Simulation summary

[transition-state theory on HSE06-D3(BJ)//r2SCAN+rVV10] H-covered Si(001)-2×1, strained by +1.5% in its plane, reaction GeH4(g) + H* → GeH3* + H2(g) (exchange with a surface group; the molecule's Ge atom gives one of its own H atoms to the leaving group, and takes the surface's) at a surface Si atom, surface cell area 2.44 nm² (remark: not checked against measurements; a lower path may exist): lg(r/s⁻¹) per free surface site, gas → TS, 1 Torr, 400 °C = -9.4, lg(r/s⁻¹) per free surface site, gas → TS, 1 Torr, 600 °C = -6.0, lg(r/s⁻¹) per free surface site, gas → TS, 1 Torr, 800 °C = -3.8, lg(r/s⁻¹) per free surface site, gas → TS, 1 Torr, 1000 °C = -2.3, base-10 logarithm of the rate constant (s⁻¹) at 400 °C, with the adsorbed state as the initial state = -2.4, base-10 logarithm of the rate constant (s⁻¹) at 600 °C, with the adsorbed state as the initial state = 1.3
[transition-state theory on rev-vdW-DF2//r2SCAN+rVV10] (101) surface of α-cristobalite SiO₂ with a single-silanol density of 4.9 nm⁻², etch step (*O)3HfF + H2O(g) → (*O)2HfF(OH)···*OH (H2O adding across the Hf-O back bond; Hf in place of the reacting Si atom), 1.63 nm² supercell (remark: r2SCAN+rVV10 missed its lab check on barriers): common logarithm of the rate in s⁻¹ per empty site for crossing the barrier from the gas at 1 Torr and 250 °C = 4.5, common logarithm of the rate in s⁻¹ per empty site for crossing the barrier from the gas at 1 Torr and 600 °C = 3.7, log10 of the forward rate constant (s⁻¹) at 25 °C, starting from the adsorbed reactant = 1.3, log10 of the forward rate constant (s⁻¹) at 250 °C, starting from the adsorbed reactant = 6.3, log10 of the forward rate constant (s⁻¹) at 600 °C, starting from the adsorbed reactant = 9.1
[transition-state theory on r2SCAN+rVV10] (100)-(2×1) Si₀.₅Ge₀.₅ with one H on each dimer atom, etch step (*Ge)2GeF2 + HF(g) → (*Ge)GeF3 + *GeH (HF breaking the Ge-Ge back bond; once the site has reacted with 1 HF), surface unit cell of 1.22 nm² (remark: this method missed its lab check on barriers; one random arrangement of the alloy): log10 of the pseudo-first-order rate constant in s⁻¹ per free site, from the gas at 1 Torr and 25 °C = -18.5, log10 of the pseudo-first-order rate constant in s⁻¹ per free site, from the gas at 1 Torr and 250 °C = -9.3, log10 of the pseudo-first-order rate constant in s⁻¹ per free site, from the gas at 1 Torr and 600 °C = -4.2, base-10 logarithm of the forward rate constant in s⁻¹ at 25 °C, with the adsorbed state as the initial state = -16.0, base-10 logarithm of the forward rate constant in s⁻¹ at 250 °C, with the adsorbed state as the initial state = -3.7, base-10 logarithm of the forward rate constant in s⁻¹ at 600 °C, with the adsorbed state as the initial state = 2.8